First-principles data

1. TaMoS₃Se [P3m1], neutral antisite S on the Ta sublattice (STa), 24-site supercell, all Δμ = 0 relative to the elemental phases: PBE (remark: doubtful: it includes the strain energy of another functional's geometry) energy of formation 4.5 eV
2. ScGaAlN₃ [Imm2], neutral N vacancy (VN) (site 2 of 3), 30-site supercell, all Δμ = 0 relative to the elemental phases: PBE energy of formation 3.2 eV
3. Ga3AlAs2Bi2 [P3m1], neutral Ga-on-Al antisite, 32-atom cell, from the pure elements: PBE energy of formation 0.1 eV
4. 2H-MoS₂ [P6₃/mmc], neutral Mo vacancy (VMo), in the sulfur-rich limit, using a cell of 24 atoms: LDA (remark: doubtful: it includes the strain energy of another functional's geometry) energy of formation 3.9 eV